DFT results

CaCu5-type Cu5La was studied in RPBE (remark: not checked against measurements), where its Fermi surface area (both spin channels included) equals 29.2 Å⁻², its vF (Fermi-surface average) equals 5.10 ×10⁵ m/s and its DOS at EF equals 0.694 states/(eV atom).
Within r2SCAN+rVV10, adsorbed AlCl3 on clean AlN(10-10) (not dissociated, surface concentration 1.08E14 cm-2) (remark: not checked against measurements; counts from the monomer, though the vapour can be largely dimers; at best metastable, as a reacted form is lower in r2SCAN+rVV10) is found to have an adsorption energy (negative if bound) of -4.28 eV.
Within RPBE-D3//r2SCAN+rVV10, SOCl2 on a clean silicon (100) surface, p(2×2) reconstruction with asymmetric (buckled) dimers (not dissociated, surface concentration 0.85E14 cm-2) (remark: the same calculation in r2SCAN+rVV10 missed its lab check; at best metastable, as a reacted form is lower in r2SCAN+rVV10; a bond of the surface opens) is found to have an adsorption energy (negative if bound) of -1.95 eV.
Within scalar-relativistic Hartree-Fock, an isolated system of one neutral selenium atom and one neutral barium atom (lowest-energy state found, with respect to the isolated atoms) (remark: not checked against measurements) is found to have an interaction energy at a separation of 0.3 Å of 11002.2 eV, an interaction energy at a separation of 0.35 Å of 7497.0 eV, an interaction energy at a separation of 0.4 Å of 5166.4 eV, an interaction energy at a separation of 0.45 Å of 3655.0 eV, an interaction energy at a separation of 0.5 Å of 2679.0 eV and an interaction energy at a separation of 0.6 Å of 1544.5 eV.
An interstitial hydrogen atom complexed with oxygen-site carbon (H_i–C_O) in monoclinic hafnium dioxide [#14] (charge 0, spin 1/2, on the O site with 3 Hf at a mean 2.08 Å, about C1 symmetry, nucleus: Hf with 6 O at 2.08 to 2.21 Å, 1 C at 2.18 Å and 1 H at 2.24 Å, 2.18 Å from the atom with the most spin) was studied in r2SCAN on HSE06 geometries (remark: this charge is never the stable one; the isotropic part lacks core polarization), where its isotropic hyperfine coupling constant of ¹⁷⁷Hf equals 19.1 MHz and its ¹⁷⁷Hf anisotropic hyperfine parameter b (A∥ = a + 2b) equals 3.43 MHz.
Ga on Al's site in α-Al2O3 [R-3c] (charge +1, spin 1/2, about C1 symmetry, nucleus: Al with 6 O at 1.83 to 2.03 Å, 2.03 Å from the atom with the most spin) was studied in r2SCAN on HSE06 geometries (remark: the isotropic part lacks core polarization), where its isotropic ²⁷Al HFCC equals -7.55 MHz and its b(²⁷Al) = (A∥ − A_iso)/2 equals 0.54 MHz.
A neutral P atom on Ge's site in hydrogen-terminated Ge(111) surface (1.25 nm² supercell) was studied in RPBE//r2SCAN+rVV10 (remark: r2SCAN+rVV10 missed its lab check), where its segregation energy from the eighth atomic layer to the top atomic layer (negative if favourable) equals -0.07 eV, its segregation energy from the eighth atomic layer to the second atomic layer (negative if favourable) equals 0.09 eV, its segregation energy from the eighth atomic layer to the third atomic layer (negative if favourable) equals 0.12 eV, its segregation energy from the eighth atomic layer to the fourth atomic layer (negative if favourable) equals 0.08 eV and its segregation energy from the eighth atomic layer to the top atomic layer, with that site's H gone to the gas as ½ H2 (negative if favourable) equals -0.98 eV.
Within r²SCAN, a substitutional silver impurity (Ag_W) in wolfram [#229] is found to have a defect relaxation volume (216-site supercell) of 1.1 Å3, a d_min(defect–W) of 2.79 angstrom and a Bader charge of the Ag defect atom of -0.50 e.
Within r²SCAN, Al substituted for W at the (211) twin boundary of C11b-type WSi2 (areal solute density 1/0.85 nm⁻²) (remark: not checked against measurements) is found to have an E_seg,min (from a substitutional site in bulk WSi2, negative if bound) of -1.54 eV.
Within r2SCAN+rVV10, 4-atom molybdenum cluster on an unsupported MoS2 monolayer with one out of 16 upper-layer S atoms missing (lowest-energy geometry found, no chemical reaction with the support) (remark: this method missed its lab check; rests on an intact structure that is metastable against reacting with the surface) is found to have an energy per atom relative to the bulk metal of 2.37 eV and an Eb/n relative to isolated gas-phase atoms (positive = bound) of 3.61 eV.
Within r2SCAN+rVV10, one HF molecule in a-SiOCN containing 11 at.% H (Si40O40N18C10H14 cell) (most stable site in a single supercell, center 1.83 Å from the nearest unperturbed host atom, shortest guest–host distance d(H–N) = 1.45 Å, static) (remark: the glass is a bond-switching model; for the intact gas, which may also react with the glass) is found to have a net Bader charge on the molecule of -0.10 e, a bond distance within the molecule of 1.034 angstrom, a maximum atomic displacement of the glass of 0.46 angstrom and a strain energy stored in the glass of 0.16 eV.
Within PBEsol + Boltzmann transport with a constant mean free path, Mg2BaGe2 [#139] (relaxed using the r2SCAN functional) (remark: the same calculation in r2SCAN missed its lab check; the mean Hall coefficient's sign depends on the scattering that is assumed) is found to have an ordinary Hall coefficient R0 at 295 K in a weak field parallel to a (negative for electron-like carriers) of -9.95 ×10⁻¹⁰ m³/C, a low-field ordinary Hall coefficient RH at 295 K for B ∥ c of 3.90 ×10⁻¹⁰ m³/C and a direction-averaged ordinary low-field Hall coefficient RH at 295 K (negative for electrons) of -5.33 ×10⁻¹⁰ m³/C.
Within r2SCAN on r2SCAN+rVV10 geometries, a Ge atom (bonded to 2 H, and to O of the surface) of intact adsorbed GeH2 on (101) face of alpha-cristobalite SiO2 carrying 4.9 hydroxyls per square nanometre as single silanols (adsorbed at an areal density of 0.61/nm²) (remark: at best metastable, as a reacted form is lower) is found to have a ground-state QTAIM charge of Ge of 0.75 e, a Bader charge on Ge in the core-hole state, including the charge of the hole of 1.08 e and a gain in QTAIM electron population of the adsorbate due to the core hole (exaggerates the charge transfer) of 0.25.
the gas-phase reaction S(NH2)2 → S(NH2) + NH2 was studied in ωB97M-V//PBE0-D3(BJ) (remark: not checked against measurements), where its BDE at 298 K equals 254.6 kJ mol⁻¹, its free energy change ΔG for the reaction at 298 K, 1 bar equals 205 kJ mol⁻¹, its free energy change ΔG for the reaction at 500 K, 1 bar equals 170 kJ mol⁻¹ and its free energy change ΔG for the reaction at 700 K, 1 bar equals 137 kJ mol⁻¹.
polar orthorhombic ZrO2 with Si substituting for 6.25% of the cations (unstressed, disorder represented by a single Zr30Si2O64 quasirandom cell) was studied in DFT-LDA, where its average low-frequency dielectric constant at constant strain equals 26.4, its low-frequency dielectric constant along [100], the long axis, at constant strain equals 19.8, its b-axis static k value at fixed strain equals 28.4 and its static relative permittivity εr along the polar c-axis at constant strain equals 31.1.
Within B3LYP-D4/C-PCM, the first transition state in the aqueous cleavage of the Si-N bond of Si(CH3)(OH)2-NHSiH3 (a cluster model of SiCN) by acid hydrolysis with H3O⁺ (3 further explicit waters, etchant at 1 mol/L, associative path; at this point: Si-O forms) is found to have an internuclear distance of the scissile Si–N bond to the leaving group of 1.872 angstrom, an imaginary frequency (absolute value) of 76 cm⁻¹, an incipient Si–O bond length of 2.405 angstrom and an angle between the forming bond and the leaving-group bond of 170 deg.
Within PBE0-D3(BJ)//ωB97X-D3(BJ), the gas-phase dissociative electron attachment e⁻ + Hf(NMe2)3(OEt) → Hf(NMe2)2(OEt)⁻ + NMe2 (remark: not checked against measurements) is found to have a thermochemical onset at 0 K of 3.78 eV.
the elementary step SiI3CH3* + * → CH3* + SiI3* on Cu(111) was studied in r2SCAN+rVV10//rev-vdW-DF2 (remark: the same calculation in rev-vdW-DF2 missed its lab check; the path may rise further; only an estimate, as no saddle converged; further bonds break past the saddle), where its barrier height from the adsorbed reactant to the transition state equals 0.05 eV and its transition-state energy relative to the gas-phase reactant equals -1.09 eV.
Within r2SCAN+rVV10, Fe single atom on free-standing 1L 1H-MoS2 with three S column vacancies about one ring (remark: not checked against measurements; assumes that the spin changes freely; leaving the opening costs more) is found to have a penetration barrier through the sheet from the landing site of 1.48 eV.
Within ωB97X-D3(BJ), an intermediate in the gas-phase ligand metathesis IrF6 + BCl3 → IrClF5 + BCl2F (quartet, whose only reacting bonds are the old Ir-F and the new B-F) is found to have an entropy minus the summed entropies of the isolated reactants, all at 1 bar and 298 K of -123.7 J/(mol K), a F–B bond length (additional bond between the reactants) of 1.54 angstrom, a Mayer bond order for the additional inter-reactant F-B bond of 0.72, a net charge of the first reactant fragment from Hirshfeld population analysis of 0.05 e and a net spin population (α − β) on the first reactant moiety of 2.00.
Within PBEsol on HSE06 geometries, silicon-site carbon (C_Si) in β-trisilicon tetranitride (charge -1, spin 1/2, about C1 symmetry, nucleus: Si with 4 N at 1.72 to 1.75 Å, 2.72 Å from the atom with the most spin) (remark: this charge is never the stable one; the isotropic part lacks core polarization) is found to have an isotropic HFCC of ²⁹Si of -46.3 MHz and an anisotropic ²⁹Si hyperfine constant b (A∥ = a + 2b) of -2.10 MHz.
SiCl2F2* dissociation to SiCl2F* and F* on C54-phase TiSi2(131) with mixed Si/Ti termination (indexed with a < b < c) was studied in rev-vdW-DF2 (remark: not checked against measurements), where its ΔE_rxn (species adsorbed separately) equals -2.02 eV.
Within HSE06 on r2SCAN geometries, an O atom (bonded to 1 In, 1 Ga and 1 Zn; 3.00 Å from the defect) at an O vacancy holding one H (charge +1; as H on metal; the missing O was bonded to 2 In and 1 Ga; nearest metals Ga at 1.5 Å, In at 2.2 Å, In at 2.7 Å, Ga at 3.5 Å and Ga at 3.6 Å) in amorphous InGaZnO4 (cooled at 270 K/ps) (remark: such values missed their lab check; a learned potential made the glass) is found to have a NQCC C_Q for ¹⁷O of 5.96 MHz.
Within r²SCAN, a nitrogen self-interstitial complexed with nitrogen-site phosphorus (N_i–P_N) in gallium(III) nitride (most stable geometry for each charge state) (remark: not checked against measurements) is found to have a lowest of the three principal elastic dipole components, charge +1, Fermi level pinned to the VBM (positive = lattice dilation) of 11.3 eV, a median eigenvalue of Pij for q = +1 and EF = Ev (positive = lattice expansion) of 21.1 eV and a maximum principal elastic dipole, charge +1, EF − E_VBM = 0 (positive for expansion) of 36.6 eV.